Calculated properties

Na2 O12 Sc2 Sn3 Ti1 (R3, rhombohedral) by vdW-DF3-opt2 (remark: doubtful: it includes the strain energy of another functional's geometry) → excess enthalpy over a mechanical mixture of R3 NaScTi2O6 and R3 NaScSn2O6 3.573 meV atom⁻¹